*SiCl$_{4}$ → *SiCl$_{3}$ + *Cl over Rh(211) / harmonic transition-state theory on rev-vdW-DF2 (remark: this method missed its lab check on barriers; the saddle is mainly another motion than the bond's breaking; further bonds break past the saddle) / log10 of the forward rate constant in s⁻¹ (200 °C) 11.3 / log10 of the forward rate constant in s⁻¹ (300 °C) 11.5 / log10 of the forward rate constant in s⁻¹ (400 °C) 11.6 / log10 of the backward rate constant in s⁻¹ (300 °C, per site at unit coverages) -7.8 / log10 of the reaction probability per collision from the gas (300 °C) 0.0
*CH$_{3}$CHO → *CH$_{3}$CO + *H over W(110) / harmonic transition-state theory on RPBE//rev-vdW-DF2 / log10 of the forward rate constant in s⁻¹ (200 °C) 11.6 / log10 of the forward rate constant in s⁻¹ (300 °C) 11.9 / log10 of the forward rate constant in s⁻¹ (400 °C) 12.2 / log10 of the backward rate constant in s⁻¹ (300 °C, per site at unit coverages) 5.1 / log10 of the reaction probability per collision from the gas (300 °C) 0.0
dissociation of adsorbed CH$_{3}$CH$_{2}$OH into adsorbed CH$_{2}$CH$_{2}$OH and H on Ru(0001) at an EtCp precoverage of 1.9 nm⁻², 1.59 nm² surface supercell / harmonic transition-state theory on RPBE//rev-vdW-DF2 (remark: the reactant is unbound in this method, so this means little) / log10 of the forward rate constant in s⁻¹ (200 °C) -1.1 / log10 of the forward rate constant in s⁻¹ (300 °C) 1.2 / log10 of the forward rate constant in s⁻¹ (400 °C) 2.8
*(CH$_{3}$)$_{3}$CNH → *(CH$_{3}$)$_{3}$CN + *H over Mo(321) / harmonic transition-state theory on r²SCAN+rVV10//rev-vdW-DF2 (remark: the same calculation in rev-vdW-DF2 missed its lab check on barriers) / log10 of the forward rate constant in s⁻¹ (200 °C) 5.1 / log10 of the forward rate constant in s⁻¹ (300 °C) 6.5 / log10 of the forward rate constant in s⁻¹ (400 °C) 7.5 / log10 of the backward rate constant in s⁻¹ (300 °C, per site at unit coverages) -0.4
reaction NiCp(NO)* → Ni(NO)* + (Cp)* on Al/Ni-terminated NiAl(110) / harmonic transition-state theory on RPBE//rev-vdW-DF2 / log10 of the forward rate constant in s⁻¹ (200 °C) -7.5 / log10 of the forward rate constant in s⁻¹ (300 °C) -4.0 / log10 of the forward rate constant in s⁻¹ (400 °C) -1.5 / log10 of the backward rate constant in s⁻¹ (300 °C, per site at unit coverages) 3.2 / log10 of the reaction probability per collision from the gas (300 °C) -16.9
the reaction TaI3* → TaI2* + I* on Al-terminated Al3Ta(110) / harmonic transition-state theory on optB88-vdW//rev-vdW-DF2 (remark: the same calculation in rev-vdW-DF2 missed its lab check on barriers) / log10 of the forward rate constant in s⁻¹ (200 °C) 8.5 / log10 of the forward rate constant in s⁻¹ (300 °C) 9.2 / log10 of the forward rate constant in s⁻¹ (400 °C) 9.6 / log10 of the backward rate constant in s⁻¹ (300 °C, per site at unit coverages) 8.7
the reaction C2H5* → CH3* + CH2* on Al-terminated RuAl(100) / harmonic transition-state theory on r²SCAN+rVV10//rev-vdW-DF2 (remark: the same calculation in rev-vdW-DF2 missed its lab check on barriers) / log10 of the forward rate constant in s⁻¹ (200 °C) -11.5 / log10 of the forward rate constant in s⁻¹ (300 °C) -7.1 / log10 of the forward rate constant in s⁻¹ (400 °C) -4.0 / log10 of the backward rate constant in s⁻¹ (300 °C, per site at unit coverages) -3.1
reaction chain-C6* → 2 CCC* on Si-terminated MnP-type RhSi(011) (axes b < a < c), chain-C6: a chain of bare carbon atoms / harmonic transition-state theory on optB88-vdW//rev-vdW-DF2 (remark: the same calculation in rev-vdW-DF2 missed its lab check on barriers) / log10 of the forward rate constant in s⁻¹ (200 °C) -1.2 / log10 of the forward rate constant in s⁻¹ (300 °C) 1.2 / log10 of the forward rate constant in s⁻¹ (400 °C) 2.9 / log10 of the backward rate constant in s⁻¹ (300 °C, per site at unit coverages) 9.7
SiHCl(a) → SiCl(a) + H(a) on CoSi$_{2}$(110)-Co/Si / harmonic transition-state theory on r²SCAN+rVV10//rev-vdW-DF2 (remark: the same calculation in rev-vdW-DF2 missed its lab check on barriers) / log10 of the forward rate constant in s⁻¹ (200 °C) 13.0 / log10 of the forward rate constant in s⁻¹ (300 °C) 13.1 / log10 of the forward rate constant in s⁻¹ (400 °C) 13.1 / log10 of the backward rate constant in s⁻¹ (300 °C, per site at unit coverages) 7.1
the reaction Al(CH3)2ClI* → Al(CH3)2Cl* + I* on Al-terminated θ-CuAl2(001) / harmonic transition-state theory on RPBE//rev-vdW-DF2 (remark: the saddle has no imaginary mode on a rigid slab) / log10 of the forward rate constant in s⁻¹ (200 °C) 8.5 / log10 of the forward rate constant in s⁻¹ (300 °C) 9.1 / log10 of the forward rate constant in s⁻¹ (400 °C) 9.4 / log10 of the backward rate constant in s⁻¹ (300 °C, per site at unit coverages) 8.6
AlClF$_{2}$(a) → AlClF(a) + F(a) on IrAl(110)-Al/Ir / harmonic transition-state theory on rev-vdW-DF2 (remark: this method missed its lab check on barriers) / log10 of the forward rate constant in s⁻¹ (200 °C) 5.4 / log10 of the forward rate constant in s⁻¹ (300 °C) 6.8 / log10 of the forward rate constant in s⁻¹ (400 °C) 7.7 / log10 of the backward rate constant in s⁻¹ (300 °C, per site at unit coverages) 11.6 / log10 of the reaction probability per collision from the gas (300 °C) 0.0
C$_{2}$H$_{5}$(ads) → C$_{2}$H$_{4}$(ads) + H(ads) on Si-terminated PtSi(011) (axes b < a < c) / harmonic transition-state theory on rev-vdW-DF2 (remark: this method missed its lab check on barriers) / log10 of the forward rate constant in s⁻¹ (200 °C) -2.1 / log10 of the forward rate constant in s⁻¹ (300 °C) 0.5 / log10 of the forward rate constant in s⁻¹ (400 °C) 2.4 / log10 of the backward rate constant in s⁻¹ (300 °C, per site at unit coverages) -0.4
reaction Ta(N(CH3)2)4(NH2)* → Ta(N(CH3)2)4(NH)* + H* on N-terminated ε-TaN(10-11) / harmonic transition-state theory on rev-vdW-DF2 (remark: this method missed its lab check on barriers) / log10 of the forward rate constant in s⁻¹ (200 °C) 7.4 / log10 of the forward rate constant in s⁻¹ (300 °C) 8.3 / log10 of the forward rate constant in s⁻¹ (400 °C) 9.0 / log10 of the backward rate constant in s⁻¹ (300 °C, per site at unit coverages) -5.7
CHNH$_{2}$_ads → NH$_{2}$_ads + CH_ads step on the Ru/Si-terminated surface of CsCl-type RuSi(110) / harmonic transition-state theory on optB88-vdW//rev-vdW-DF2 (remark: the same calculation in rev-vdW-DF2 missed its lab check on barriers) / log10 of the forward rate constant in s⁻¹ (200 °C) -0.8 / log10 of the forward rate constant in s⁻¹ (300 °C) 1.5 / log10 of the forward rate constant in s⁻¹ (400 °C) 3.1 / log10 of the backward rate constant in s⁻¹ (300 °C, per site at unit coverages) 2.1
the reaction TiCpCl3* + Si* → TiCpCl2* + SiCl* on Si-terminated C54-TiSi2(111) / harmonic transition-state theory on rev-vdW-DF2 (remark: this method missed its lab check on barriers; the surface itself rearranges; the barrier may be too low, as DFT didn't follow the whole path; DFT didn't follow the whole path; the saddle is mainly another motion than the bond's breaking) / log10 of the forward rate constant in s⁻¹ (200 °C, per site at unit coverages) 6.4 / log10 of the forward rate constant in s⁻¹ (300 °C, per site at unit coverages) 7.3 / log10 of the forward rate constant in s⁻¹ (400 °C, per site at unit coverages) 7.9 / log10 of the backward rate constant in s⁻¹ (300 °C, per site at unit coverages) 4.6
CH$_{2}$CHCHC* → CHCHCHC* + H* on the Si-terminated tetragonal WSi$_{2}$(112) surface / harmonic transition-state theory on optB88-vdW//rev-vdW-DF2 (remark: the same calculation in rev-vdW-DF2 missed its lab check on barriers; the surface itself rearranges) / log10 of the forward rate constant in s⁻¹ (200 °C) -1.0 / log10 of the forward rate constant in s⁻¹ (300 °C) 1.4 / log10 of the forward rate constant in s⁻¹ (400 °C) 3.2
the reaction AlH(N(CH3)2)* → AlH* + N(CH3)2* on Al-terminated Al3Ti(110) / harmonic transition-state theory on r²SCAN+rVV10//rev-vdW-DF2 (remark: the same calculation in rev-vdW-DF2 missed its lab check on barriers) / log10 of the forward rate constant in s⁻¹ (200 °C) 4.0 / log10 of the forward rate constant in s⁻¹ (300 °C) 5.7 / log10 of the forward rate constant in s⁻¹ (400 °C) 6.8 / log10 of the backward rate constant in s⁻¹ (300 °C, per site at unit coverages) 7.9
CH$_{3}$N(C)CH$_{2}$* dissociation into CH$_{3}$NC* and CH$_{2}$* on the Al/Co-terminated CoAl(110) surface / harmonic transition-state theory on r²SCAN+rVV10//rev-vdW-DF2 (remark: the same calculation in rev-vdW-DF2 missed its lab check on barriers; the energy of spin polarization is rev-vdW-DF2's; the program warned about an electronic state; the slab's lower magnetic state isn't used) / log10 of the forward rate constant in s⁻¹ (200 °C) 3.9 / log10 of the forward rate constant in s⁻¹ (300 °C) 5.6 / log10 of the forward rate constant in s⁻¹ (400 °C) 6.7 / log10 of the backward rate constant in s⁻¹ (300 °C, per site at unit coverages) -1.4
the reaction AlH(CH3)2* → Al(CH3)2* + H* on Al-terminated γ-TiAl(110) / harmonic transition-state theory on optB88-vdW//rev-vdW-DF2 (remark: the same calculation in rev-vdW-DF2 missed its lab check on barriers; further bonds break past the saddle) / log10 of the forward rate constant in s⁻¹ (200 °C) 12.9 / log10 of the forward rate constant in s⁻¹ (300 °C) 12.9 / log10 of the forward rate constant in s⁻¹ (400 °C) 13.0 / log10 of the backward rate constant in s⁻¹ (300 °C, per site at unit coverages) 10.1 / log10 of the reaction probability per collision from the gas (300 °C) 0.0
SiHCl$_{2}$(a) → SiHCl(a) + Cl(a) on NiSi(111)-Ni/Si / harmonic transition-state theory on optB88-vdW//rev-vdW-DF2 (remark: the same calculation in rev-vdW-DF2 missed its lab check on barriers) / log10 of the forward rate constant in s⁻¹ (200 °C) 9.2 / log10 of the forward rate constant in s⁻¹ (300 °C) 9.8 / log10 of the forward rate constant in s⁻¹ (400 °C) 10.2 / log10 of the backward rate constant in s⁻¹ (300 °C, per site at unit coverages) 5.3
SiH$_{3}$F* dissociation to SiH$_{3}$* and F* on Mo/Si-terminated t-MoSi$_{2}$(110) / harmonic transition-state theory on rev-vdW-DF2 (remark: this method missed its lab check on barriers; it probably has a faster way to split) / log10 of the forward rate constant in s⁻¹ (200 °C) 5.7 / log10 of the forward rate constant in s⁻¹ (300 °C) 6.9 / log10 of the forward rate constant in s⁻¹ (400 °C) 7.8 / log10 of the backward rate constant in s⁻¹ (300 °C, per site at unit coverages) 10.3 / log10 of the reaction probability per collision from the gas (300 °C) 0.0
elementary step CH$_{2}$OH* → HCHO* + H* on the Ni-terminated (100) surface of δ-Ni$_{2}$Si (axes b < a < c) / harmonic transition-state theory on optB88-vdW//rev-vdW-DF2 (remark: the same calculation in rev-vdW-DF2 missed its lab check on barriers) / log10 of the forward rate constant in s⁻¹ (200 °C) 6.7 / log10 of the forward rate constant in s⁻¹ (300 °C) 7.8 / log10 of the forward rate constant in s⁻¹ (400 °C) 8.6 / log10 of the backward rate constant in s⁻¹ (300 °C, per site at unit coverages) 5.5
reaction Ti(CH3CH(CH3)O)3(NH2)* → Ti(CH3CH(CH3)O)3(NH)* + H* on N/Ti-terminated TiN(100) / harmonic transition-state theory on RPBE//rev-vdW-DF2 / log10 of the forward rate constant in s⁻¹ (200 °C) -0.8 / log10 of the forward rate constant in s⁻¹ (300 °C) 1.7 / log10 of the forward rate constant in s⁻¹ (400 °C) 3.4 / log10 of the backward rate constant in s⁻¹ (300 °C, per site at unit coverages) 7.1
the reaction CH2CHC(O)CHCCC* → CH2CC(O)CHCCC* + H* on Ir(211) / harmonic transition-state theory on rev-vdW-DF2 (remark: this method missed its lab check on barriers; the barrier may be far too high, as the path may not begin at the reactant's lowest pose) / log10 of the forward rate constant in s⁻¹ (200 °C) 6.6 / log10 of the forward rate constant in s⁻¹ (300 °C) 7.9 / log10 of the forward rate constant in s⁻¹ (400 °C) 8.8 / log10 of the backward rate constant in s⁻¹ (300 °C, per site at unit coverages) 6.8
AlH(CH$_{3}$)$_{2}$Cl* dissociation into AlH(CH$_{3}$)Cl* and CH$_{3}$* on the Al/Sc-terminated Al$_{3}$Sc(111) surface / harmonic transition-state theory on optB88-vdW//rev-vdW-DF2 (remark: the same calculation in rev-vdW-DF2 missed its lab check on barriers) / log10 of the forward rate constant in s⁻¹ (200 °C) 2.3 / log10 of the forward rate constant in s⁻¹ (300 °C) 4.0 / log10 of the forward rate constant in s⁻¹ (400 °C) 5.2 / log10 of the backward rate constant in s⁻¹ (300 °C, per site at unit coverages) 5.3
reaction CH$_{3}$NH$_{2}$* → CH$_{3}$* + NH$_{2}$* on Si-terminated IrSi(011) (axes b < a < c) / harmonic transition-state theory on RPBE//rev-vdW-DF2 / log10 of the forward rate constant in s⁻¹ (200 °C) -6.6 / log10 of the forward rate constant in s⁻¹ (300 °C) -3.1 / log10 of the forward rate constant in s⁻¹ (400 °C) -0.7 / log10 of the backward rate constant in s⁻¹ (300 °C, per site at unit coverages) -11.7 / log10 of the reaction probability per collision from the gas (300 °C) -12.5
C$_{2}$H$_{5}$(a) → CH$_{3}$CH(a) + H(a) on CoSi(100)-Co/Si / harmonic transition-state theory on RPBE//rev-vdW-DF2 / log10 of the forward rate constant in s⁻¹ (200 °C) 8.1 / log10 of the forward rate constant in s⁻¹ (300 °C) 9.0 / log10 of the forward rate constant in s⁻¹ (400 °C) 9.6 / log10 of the backward rate constant in s⁻¹ (300 °C, per site at unit coverages) 12.7
the reaction SiI* → I* + Si* on Si-terminated Mo3Si(110) / harmonic transition-state theory on r²SCAN+rVV10//rev-vdW-DF2 (remark: the same calculation in rev-vdW-DF2 missed its lab check on barriers; the saddle has no imaginary mode on a rigid slab; the saddle is mainly another motion than the bond's breaking) / log10 of the forward rate constant in s⁻¹ (200 °C) 10.8 / log10 of the forward rate constant in s⁻¹ (300 °C) 11.1 / log10 of the forward rate constant in s⁻¹ (400 °C) 11.3 / log10 of the backward rate constant in s⁻¹ (300 °C, per site at unit coverages) 7.6